LaS2 (Pnma), Cl substituting for S (site 2 of 3), 1 in 32
functional: DFT (PBEsol)
computed widest gap near the Fermi level: 0.248 eV
computed gap between filled and empty levels: 0.000 eV

BaCrSn2F8 (P-1), Cu substituting for Sn, 1 in 6
functional: HSE06 hybrid DFT
computed widest gap near the Fermi level: 2.717 eV
computed gap between filled and empty levels: 2.717 eV
net spin moment of the cell: 11 μB
largest spin moment on one atom: 3.183 μB

In3N8Sc4Y (Pm, monoclinic)
functional: HSE06 hybrid DFT
computed widest gap near the Fermi level: 2.255 eV
computed gap between filled and empty levels: 2.255 eV

NaBa3RuO6 (R-3c), Co substituting for Ru, 1 in 4
functional: DD-r²SCANH
remark: not the ground state
computed widest gap near the Fermi level: 2.562 eV
computed gap between filled and empty levels: 2.562 eV
net spin moment of the cell: 11 μB
largest spin moment on one atom: 2.007 μB

Ac4Mg2NNi2O11 (Pm, monoclinic), large pair separation
functional: CAM-B3LYP
computed widest gap near the Fermi level: 4.700 eV
computed gap between filled and empty levels: 4.700 eV
net spin moment of the cell: 2 μB
largest spin moment on one atom: 0.714 μB

HfPt2Se8Ti (C2, monoclinic), Hf_Pt⁰ (site 2 of 2), 36-site supercell
functional: mTASK
computed widest gap near the Fermi level: 1.119 eV
computed gap between filled and empty levels: 1.119 eV

HgTe4Zn3 (Pmm2, orthorhombic), Bi_Zn (site 1 of 2), 1/12 substitution
functional: HSE06 hybrid DFT
computed widest gap near the Fermi level: 1.375 eV
computed gap between filled and empty levels: 0.000 eV

CaO3Ti (Imma, orthorhombic), S_O (4-fold site), 1/24 substitution
functional: HSE06 hybrid DFT
computed widest gap near the Fermi level: 3.150 eV
computed gap between filled and empty levels: 3.150 eV
experiment: undoped CaO3Ti (perovskite): band gap = 3.5 eV (approximate value)